EAM (force field) predicts that the (100) surface of Ni2Au (C2/m) (13.1 Å film) has a surface energy σ of 1.1 J/m^2.
PET-MAD-S 1.6 (machine-learned potential) gives a (110) slab of diamond (C) (8.8 Å thick hydrogen-passivated film) a surface energy referenced to the bulk and molecular H$_2$ of -0.722 J/m^2.
DFT (PBEsol) predicts that L11 PtCo (R-3m) has a net magnetization of 1.1 Bohr magnetons per atom. Measurements on PtCo (tetragonal, P4/mmm) find a saturation moment per atom of 1.18 μB.
r2SCAN meta-GGA predicts that trigonal ZrTiNbN$_3$ (P3m1, #156) (remark: doubtful: it includes the strain energy of another functional's geometry) has a ΔH$_f$ of -1.6 eV per atom.
DFT (PBEsol) gives a (11$\bar{2}$0) slab of hexagonal VSe (P6$_3$/mmc, #194) (3.6 Å thick) (remark: not the ground state) a work function Φ of 4.5 eV.
DFT (PBE) predicts that orthorhombic CuSn$_4$ (Ccce, #68) (remark: doubtful) has a density of states within about 0.2 eV of the Fermi energy of 0.432 states/eV per atom.
MACE-MPA-0 (machine-learned potential) gives Na substituting for Hf in HfTiN2 (P4/mmm) (1 in 8) a ΔE$_{sub}$ of 2.6 eV.
MACE-MPA-0 (machine-learned potential) gives substitutional vanadium on the Mn site in rhombohedral MgMnS$_3$ (R$\bar{3}$, #148) (1 out of 6) a ΔE$_{sub}$ of -0.7 eV.
r²SCAN+SOC gives orthorhombic Li$_9$Bi$_2$Sb (Immm, #71) a calculated band gap of 0.4 eV.
r2SCAN meta-GGA gives a (010) slab of triclinic La$_3$SiI$_5$ (P$\bar{1}$, #2) (8.7 Å thick) an E$_{vac}$ − E$_{VBM}$ of 4.0 eV.
DFT (PBE) gives monoclinic Hf$_3$TiC$_4$ (C2/m, #12) a density of states within about 0.4 eV of the Fermi energy of 0.147 states/eV per atom.
MACE-MPA-0 (machine-learned potential) gives a neutral vacant Ni site (Vac$_{Ni}$) in pyrite-type NiS$_2$ (Pa$\bar{3}$, #205) (Ni-rich case, periodic cell with 24 atoms) a formation energy E$_f$ of 0.7 eV.